{"compound": "D019 MoCo₃", "system": "+1% biaxial strain in the (0001) plane", "method": "DFT (PBEsol)", "computed E_gap [eV]": 0.00}
{"compound": "NbNiPd", "space_group": "Pmmn, #59", "method": "DFT (PBEsol)", "computed E_gap [eV]": 0.00}
{"compound": "infinite-layer GdNiO₂", "system": "at 12 GPa", "method": "r2SCAN+SOC", "density of states within about 0.2 eV of the Fermi energy [states/eV per atom]": 0.135, "maximum atom-resolved spin moment [μ_B]": 6.750, "magnitude of the largest atomic orbital magnetic moment [μ_B]": 0.056}
{"compound": "K₂PdF₃Cl", "space_group": "Amm2, #38", "method": "DFT-LDA", "computed Eg (direct) [eV]": 1.363}
{"compound": "TaWIrPt₅", "space_group": "Amm2, #38", "method": "DFT (PBEsol)", "formation energy from the elements [eV per atom]": -0.46}
{"compound": "Hf₂ZrSnO₈", "space_group": "P4̄2m, #111", "method": "AM05", "threshold energy for strong absorption (10 per micrometer) [eV]": 4.260, "R(589 nm) [%]": 16.69, "index of refraction n for 589 nm light": 2.381, "k (589 nm)": 0.000, "index of refraction n for 193 nm light": 2.477, "k (193 nm)": 1.081}
{"compound": "Nb3W2Mo3", "space_group": "Immm", "method": "PET-OMat-S (machine-learned potential)", "B0 [GPa]": 232}
{"compound": "Sn3Ge3STe5", "space_group": "Cm", "method": "DFT (PBEsol)", "average volume per atom [A^3/atom]": 27.5}
{"compound": "BeZn₃TeS₃", "space_group": "Amm2, #38", "method": "DFT (r2SCAN)", "average volume per atom [A^3/atom]": 20.3}
{"compound": "Fe₅Al₆", "space_group": "Immm, #71", "method": "DFT (r2SCAN)", "magnetic moment per atom [Bohr magnetons per atom]": 0.68}
{"compound": "AsNS₂F₆", "space_group": "C2/m, #12", "system": "at 8 GPa", "method": "r2SCAN+D3(BJ)", "average volume per atom [A^3/atom]": 12.2}
{"compound": "TiCo₇", "space_group": "P6̄m2, #187", "method": "DFT (PBEsol)", "remark": "doubtful", "minimum optical phonon frequency ω_min at the Γ point (imaginary modes negative) [cm⁻¹]": 124.2}
{"compound": "WPt₂Al₄", "space_group": "R3̄m, #166", "method": "DFT (PBEsol)", "density of states within about 0.4 eV of the Fermi energy [states/eV per atom]": 0.617, "polycrystalline shear modulus in the Voigt-Reuss-Hill approximation [GPa]": 73.15, "Young's modulus E in the Hill approximation [GPa]": 192.1, "elastic stiffness constant C11 [GPa]": 275.8, "elastic stiffness constant C12 [GPa]": 124.7, "elastic stiffness constant C13 [GPa]": 113.1}
{"compound": "BaLi4Sb2", "space_group": "R-3m", "method": "hybrid DFT (HSE06)", "average volume per atom [A^3/atom]": 24.5}
{"compound": "HfRh5", "space_group": "Cmmm", "system": "-1% biaxial strain in the (001) plane", "method": "hybrid DFT (HSE06)", "average volume per atom [A^3/atom]": 14.3}
{"compound": "Pt₂NiIrAl₆", "space_group": "P3m1, #156", "method": "optPBE-vdW", "average volume per atom [A^3/atom]": 15.8}